Simulation summary

Ga2SeSTe (Cc) was studied in DFT-LDA, where its lowest ω_opt(Γ) (< 0 if imaginary) equals 47.24 cm-1.
LuBrI2 (P2_1/m) (-0.75% biaxial strain parallel to (010)) was studied in r2SCAN+D3(BJ), where its a equals 8.143 Å, its lattice constant b equals 3.922 Å, its unit-cell edge length c equals 9.737 Å, its density equals 5.812 g/cm³, its average nearest-neighbour interatomic distance equals 2.935 Å and its shortest center-to-vertex distance in the I coordination polyhedron equals 2.994 Å.
Within HSE, Lu2N (R-3m) is found to have a ΔEf of -1.16 eV/atom.
Within r²SCAN, AgZnPO4 (I-4) (remark: without LO-TO splitting) is found to have a top zone-centre optical mode of 1020 cm-1.
Zr3RhZn3Ge2 (P-62m) was studied in GGA-PBEsol (remark: without LO-TO splitting), where its top zone-centre optical mode equals 256 cm-1.
calcium zinc oxysulfide (P6_3mc) was studied in HSE, where its ΔEf equals -1.98 eV/atom.
Ga3AlP2N2 (Pm) was studied in r²SCAN, where its electron effective mass m* equals 0.21 m_e.
Within GGA-PBEsol, Ca2MgPd2 (Immm) is found to have a N(E) within ~0.2 eV of EF of 0.417 states/eV per atom.
Hf3TiRh2 (P4mm) (-0.75% biaxial strain parallel to (001)) was studied in TASK, where its N(E) within ~0.2 eV of EF equals 0.582 states/eV per atom.
strontium zirconium oxide (Pnma) ((001)-plane biaxial strain: +2%, cell clamped out of plane) was studied in r²SCAN, where its calculated band gap equals 4.12 eV.
LaAg2GeSi (I4mm) (+2.4% biaxial strain in the (001) plane, other dimensions held) was studied in SevenNet-0 (machine-learned potential), where its lowest ω_opt(Γ) (< 0 if imaginary) equals 58.51 cm-1.
ZrPt3S8 (P-3m1) was studied in r2SCAN+rVV10, where its volume per atom equals 19.6 A^3/atom.
Within r²SCAN, MgZn7S2O6 (P3m1) is found to have a ΔEf of -1.56 eV/atom.
Within HSE, YCuSe2 (P3m1) is found to have an a of 4.093 Å, a unit-cell edge length c of 6.459 Å, a density of 5.499 g/cm³ and an average nearest-neighbour interatomic distance of 2.542 Å. In experiments on YCuSe2 (trigonal, P-3), the density is 5.57 g/cm³ (X-ray).
Within HSE, CsKLi2Cl4 (Cmmm) (remark: doubtful) is found to have a harmonic average of the effective mass of holes over crystal directions of 1.501 m_e.
CaBiO3 (R3) was studied in N12, where its volume per atom equals 14.7 A^3/atom.